Crystal	Space group	Case	Functional	Site spin magnetisation (Voronoi-cell integration) [electrons]
diamond cubic Si	Fd-3m	B on Si's site next to interstitial Fe, charge 0, spin 3/2, about C3v symmetry, nucleus: Si with 4 Si at 2.35 to 2.36 Å, 4.62 Å from the atom with the most spin, mean of 3 alike	PBEsol on HSE06 geometries	0.013